alpha-Al₂O₃, Hf incorporated on the Al sublattice next to La incorporated on the Al sublattice, in its lowest form at each charge | HSE06 (remark: the supercell may bias an open shell's anisotropy; not checked against measurements) | defect level E(+1/0) − Ev, hydrostatic strain with ΔV/V₀ = -1.5%: 6.701 eV | defect level E(+1/0) − Ev, hydrostatic strain with ΔV/V₀ = +1.5%: 6.612 eV | ε(+1/0) − E_VBM at -2% biaxial (001) strain: 6.790 eV | ε(+1/0) − E_VBM at +2% biaxial (001) strain: 6.286 eV | (+1/0) charge transition level above the VBM at -1% strain under uniaxial stress along [100], most favorable defect orientation: 6.679 eV | (+1/0) charge transition level above the VBM at +1% strain under uniaxial stress along [100], most favorable defect orientation: 6.591 eV
CuAu-I ordered In₀.₅Ga₀.₅As (P-4m2, #115), Re incorporated on the Ga sublattice, an ordered alloy, in its lowest form at each charge | HSE06 (remark: not checked against measurements) | defect level E(+1/0) − Ev, hydrostatic strain with ΔV/V₀ = -1.5%: 0.414 eV | defect level E(+1/0) − Ev, hydrostatic strain with ΔV/V₀ = +1.5%: 0.443 eV | ε(+1/0) − E_VBM at -2% biaxial (001) strain: 0.345 eV | ε(+1/0) − E_VBM at +2% biaxial (001) strain: 0.475 eV | ε(+1/0) above the VBM at -1% strain under uniaxial stress along [100] of the tetragonal cell: 0.370 eV | ε(+1/0) above the VBM at +1% strain under uniaxial stress along [100] of the tetragonal cell: 0.414 eV
zinc blende InP, O incorporated on the P sublattice next to Si incorporated on the In sublattice, in its lowest form at each charge | HSE06 | defect level E(+2/0) − Ev, hydrostatic strain with ΔV/V₀ = -1.5%: 0.690 eV | defect level E(+2/0) − Ev, hydrostatic strain with ΔV/V₀ = +1.5%: 0.834 eV | charge transition level ε(+2/0) relative to the VBM at -2% biaxial strain in the (001) plane, most favorable defect orientation: 0.517 eV | charge transition level ε(+2/0) relative to the VBM at +2% biaxial strain in the (001) plane, most favorable defect orientation: 0.693 eV | (+2/0) charge transition level above the VBM at -1% strain under uniaxial stress along [110], most favorable defect orientation: 0.677 eV | (+2/0) charge transition level above the VBM at +1% strain under uniaxial stress along [110], most favorable defect orientation: 0.737 eV
m-O₂Zr, C incorporated on the O sublattice next to Sr incorporated on the Zr sublattice, in its lowest form at each charge | HSE06 (remark: the supercell may bias an open shell's anisotropy; its two charges lie on unlike sites or axes; not checked against measurements) | defect level E(0/-1) − Ev, hydrostatic strain with ΔV/V₀ = -1.5%: 3.417 eV | defect level E(0/-1) − Ev, hydrostatic strain with ΔV/V₀ = +1.5%: 3.328 eV | ε(0/-1) − E_VBM at -2% biaxial (001) strain: 3.879 eV | Fermi level above EV at which the stable charge state changes between 0 and -1, at -1% strain under uniaxial stress along [100]: 3.465 eV | Fermi level above EV at which the stable charge state changes between 0 and -1, at +1% strain under uniaxial stress along [100]: 3.225 eV
cuprite (Cu₂O), Na incorporated on the Cu sublattice next to Zn incorporated on the Cu sublattice, in its lowest form at each charge | HSE06 (remark: the supercell may bias an open shell's anisotropy; its two charges lie on unlike sites or axes; it may have changed its form; not checked against measurements) | defect level E(+1/0) − Ev, hydrostatic strain with ΔV/V₀ = -1.5%: 1.420 eV
4H-CSi, Cl incorporated on the C sublattice next to Ti incorporated on the Si sublattice, in its lowest form at each charge | HSE06 (remark: not checked against measurements) | defect level E(+3/+2) − Ev, hydrostatic strain with ΔV/V₀ = -1.5%: 1.660 eV | defect level E(+3/+2) − Ev, hydrostatic strain with ΔV/V₀ = +1.5%: 1.619 eV | ε(+3/+2) − E_VBM at -2% biaxial (001) strain: 1.597 eV | ε(+3/+2) − E_VBM at +2% biaxial (001) strain: 1.495 eV | (+3/+2) charge transition level above the VBM at -1% strain under uniaxial stress along [100], most favorable defect orientation: 1.568 eV | (+3/+2) charge transition level above the VBM at +1% strain under uniaxial stress along [100], most favorable defect orientation: 1.583 eV
monoclinic HfO₂, Ca incorporated on the Hf sublattice next to Ta incorporated on the Hf sublattice, in its lowest form at each charge | HSE06 (remark: the pair may not be bound; the supercell may bias an open shell's anisotropy; a charge isn't stable at this strain; not checked against measurements) | defect level E(-2/-3) − Ev, hydrostatic strain with ΔV/V₀ = -1.5%: 5.738 eV
beta-Ga₂O₃ (C2/m, #12), Hf incorporated on the Ga sublattice next to a missing Ga atom, in its lowest form at each charge | HSE06 (remark: the supercell may bias an open shell's anisotropy; its two charges lie on unlike sites or axes; not checked against measurements) | defect level E(0/-2) − Ev, hydrostatic strain with ΔV/V₀ = -1.5%: 1.877 eV | defect level E(0/-2) − Ev, hydrostatic strain with ΔV/V₀ = +1.5%: 1.797 eV | ε(0/-2) − E_VBM at -2% biaxial (001) strain: 1.841 eV | ε(0/-2) − E_VBM at +2% biaxial (001) strain: 1.664 eV | Fermi level above EV at which the stable charge state changes between 0 and -2, at -1% strain under uniaxial stress along [100]: 1.865 eV | Fermi level above EV at which the stable charge state changes between 0 and -2, at +1% strain under uniaxial stress along [100]: 1.799 eV